Crystal, Case, Method, Remark, Result
"bare, distorted (100) surface of cubic TaN", "surface Ta atom (bonded to 5 N, and to O of the adsorbate; 0.6 Å below the adsorbate-free surface's top heavy atom; one of 2 alike) beside intact adsorbed CF3COOH, 0.65 nm⁻² coverage", r2SCAN ΔSCF on r2SCAN+rVV10 geometries, "its lab check passed, but had no case like this; the thin slab distorts; the surface is metastable, as it has a lower form; the slab is probably too thin, so it may be 0.4 eV off", EB(Ta 4f7/2) − EB(substrate Ta 4f7/2) 0.11 eV; initial-state component of the Ta 4f7/2 binding energy shift with respect to the substrate line 0.03 eV; final-state component of the Ta 4f7/2 CLS (referenced to the substrate line) 0.08 eV
am-Ta2O5 with a surface OH concentration of 4.7 per nm², "surface Ta atom (bonded to 6 O; 3.8 Å below the adsorbate-free surface's top heavy atom) beside the adsorbed product of the step O-H* + O-Ta(NtBu)(NEt2)2* → (O)2Ta(NtBu)(NEt2)* + HNEt2 (earlier: Ta(NtBu)(NEt2)3 binds at O-H and loses NEt2 as HNEt2), 0.79 nm⁻² coverage", r2SCAN ΔSCF on r2SCAN+rVV10 geometries, "its lab check passed, but had no case like this; one small patch, and a learned potential made the glass; the surface is metastable, as it has a lower form; the product may have lower forms; less sure for a transition metal in a compound", EB(Ta 4f7/2) − EB(substrate Ta 4f7/2) -0.06 eV; initial-state component of the Ta 4f7/2 binding energy shift with respect to the substrate line -0.10 eV; final-state component of the Ta 4f7/2 CLS (referenced to the substrate line) 0.04 eV
"Si(100)-p(2×2) (clean, buckled dimers)", "Ta atom (bonded to 4 N, and to Si of the surface) of intact adsorbed Ta(NtBu)(NEt2)3, 0.42 nm⁻² coverage", r2SCAN ΔSCF on r2SCAN+rVV10 geometries, "not checked against measurements; at best metastable, as a reacted form is lower; less sure, as electrons probably drifted into a level that the hole pulls down; less sure for a transition metal in a compound", core-level Ta 4f7/2 binding-energy shift (relative to Ta bonded to 4 N in gaseous Ta(NtBu)(NEt2)3) 0.78 eV; final-state (screening) part of the Ta 4f7/2 shift (relative to Ta bonded to 4 N in gaseous Ta(NtBu)(NEt2)3) -1.69 eV
pristine (-111) facet of m-ZrO2, "Ta atom (bonded to 5 Cl, and to O of the surface) of intact adsorbed TaCl5, 0.75 nm⁻² coverage", HSE06 ΔSCF on r2SCAN+rVV10 geometries, not checked against measurements; less sure for a transition metal in a compound, Ta 4f7/2 binding energy shift relative to Ta bonded to 5 Cl in gas-phase TaCl5 -1.82 eV
amorphous HfO2 with 6.7 OH per nm², "Ta atom (in C8H24N4Ta; bonded to 4 N, and to 2 O of the surface) of the adsorbed product of the step O-H* + Ta(NMe2)5 → O-Ta(NMe2)4* + HNMe2, coverage 0.84 per nm²", PBEsol ΔSCF on r2SCAN+rVV10 geometries, "not checked against measurements; one small patch, and a learned potential made the glass; the product may have lower forms; less sure for a transition metal in a compound", chemical shift of the Ta 4f7/2 binding energy relative to Ta bonded to 5 N in gaseous Ta(NMe2)5 0.35 eV